rev-vdW-DF2 run on Si3H8(ads) → SiH3SiH2SiH2(ads) + H(ads) on TiSi2(111) (C54 phase, Si termination, Br precoverage 8.8 nm⁻²), 1.36 nm² cell (remark: this method missed its lab check on clean surfaces' barriers; the layer has a lower arrangement that the search missed; the surface itself rearranges; counts from the reactant's rearranged layer; the top may be too high, as its layer is in a higher form than the reactant's; the search may have missed a lower arrangement of the layer; may include a further rebuilding of the surface; the layer is metastable; it binds differently on the clean surface) finished: difference in gas-referenced transition-state energy between the covered and clean surfaces (covered − clean) = 2.47 eV
BEEF-vdW on rescaled rev-vdW-DF2 geometries run on Nb in place of one Ni atom 3.8 Å below the Ni-terminated δ-Ni2Si(100) surface, axes b < a < c (remark: the same calculation in rev-vdW-DF2 missed its lab check on pure metals; the clean slab may be magnetic; a whole plane shifted sideways, so it may depend on the slab's size) finished: E_f(Nb_Ni) vs. solid Nb and FM bulk Ni = 1.19 eV